Computed values

ScGeSbTe4 (Pnma, No. 62) by perturbation theory (r2SCAN) => electronic contribution to the dielectric constant as entered in AMSET 15.7
CsAuGe2Cl6 (Pa-3, No. 205), window: 120 400 by r2SCAN (remark: with a line 69% as strong at 383 cm⁻¹) => wavenumber of the most intense Raman band in the 120–400 cm⁻¹ region 218 cm-1
CsSr10SnSb9 (Iba2) by r2SCAN+rVV10 => density ρ 5.05 g/cc, energy relative to the most stable decomposition products 19 meV/atom, cohesive energy per atom 3.45 eV per atom
SnN2 (Pa-3), (100) surface by r2SCAN => surface energy per unit area 1.65 J/m^2
YMg3Rh (P2_1/m, No. 11) by anisotropic Eliashberg theory in r2SCAN => T_c (anisotropic Eliashberg, r2SCAN, any SOC correction included) 0.0 K
(10-2)-oriented Mg3TiVN5 surface (P2_1, No. 4) by r2SCAN (remark: may be polar) => surface energy per unit area 1.82 J/m^2
LiTiWO4 (P4_122, No. 91) by r2SCAN+U => shear elastic modulus 38 GPa, elastic modulus (E) 100 GPa
NaLi3Mg2Cd2Bi4 (P-42m, No. 111) by Meep, on r2SCAN+rVV10 with the gap of HSE06 => extinction ratio of the wire grid at 365 nm 54.4 dB, wire grid polarizer transmission (365 nm) 59 %
Tl2W3Te7I6 (P31m, No. 157) by r2SCAN+rVV10 => bulk elastic modulus 13 GPa
Li2YScC2 (P-4m2, No. 115) by r2SCAN => density ρ 3.44 g/cc, energy relative to the most stable decomposition products 82 meV/atom, cohesive energy per atom 4.70 eV per atom
LaNb3S6 (P6_322, No. 182) by r2SCAN+rVV10 => theoretical energy gap 0.91 eV
Zn3AsP (Pmm2, No. 25) by r2SCAN+rVV10 => total magnetic moment per atom 0.00 Bohr magnetons per atom
K4CdGa12Sb6P4 (I-43m, No. 217) by r2SCAN => total magnetic moment per atom 0.00 Bohr magnetons per atom
Al2TeO6 (P4_2/mnm, No. 136), temperature: 300 by Boltzmann equation in PET-MAD, on a structure that the potential relaxed and DFT didn't => average κ_L at room temperature (MLIP, BTE) 30.81 W/m·K, lattice thermal conductivity along the most conductive direction at room temperature from the Boltzmann transport equation with a machine-learned potential 35.21 W/m·K, lattice thermal conductivity along the least conductive direction at room temperature (BTE, machine-learned potential) 28.61 W/m·K, ratio of largest to smallest principal lattice thermal conductivity at room temperature from the phonon Boltzmann equation with a machine-learnt potential 1.23, mean lattice contribution to the thermal conductivity at room temperature with all elements monoisotopic (Boltzmann equation, machine-learnt potential) 31.84 W/m·K, average phonon linewidth as a percentage of frequency at room temperature from a BTE calculation with a machine learning potential (MLP) 0.64 %
Ba2SrO3 (Immm, No. 71) by evGW0 => theoretical energy gap 4.37 eV
cristobalite-type boron arsenate (I-4, No. 82), temperature: 300, grain: 20 by r2SCAN => r2SCAN-BTE phonon thermal conductivity at room temperature, maximised over all directions 44.85 W/m·K, directionally averaged lattice thermal conductivity κ_l at room temperature for a monoisotopic composition (Peierls–Boltzmann equation, r2SCAN) 42.47 W/m·K, r2SCAN BTE 4ph share of heat-carrying phonon scattering at room temperature 10.8 %, thermal-conductivity-weighted median phonon mean free path at room temperature from r2SCAN BTE calculations 81.4 nm, lattice thermal conductivity along the a axis at room temperature from the Boltzmann transport equation with r2SCAN 44.85 W/m·K, κ_L along b at room temperature (r2SCAN, phonon BTE) 44.85 W/m·K
CrF2 (Pbcn) by r2SCAN+U => theoretical energy gap 2.07 eV
CsCuTeS3 (P2_13, No. 198) by r2SCAN+rVV10 => orientation-averaged dn/dp 109.27 10⁻³ per GPa, highest AO figure of merit for longitudinal acoustic waves 343.92 10⁻¹⁵ s³/kg, largest Brillouin scattering figure of merit n⁷p²/ρv 3317.8 10⁻⁹ m² s/kg
Mg2TiON2 (P-3m1, No. 164) by r2SCAN => E_f -2.05 eV per atom
CdZnSn2GeTe5 (R3m) by r2SCAN => shear elastic modulus 20 GPa, elastic modulus (E) 50 GPa
YTaRu4Sn2 (P4/mmm, No. 123) by HSE06 => theoretical energy gap 0.39 eV
chalcopyrite CuBS2, temperature: 300 by r2SCAN => r2SCAN BTE lattice thermal conductivity along c at room temperature 12.95 W/m·K
Si15As11 (P2/m) by r2SCAN => volume per atom 26.1 Å^3/atom
Ra4PdPt4Cd (C2/m, No. 12) by PBEsol => E_f -0.53 eV per atom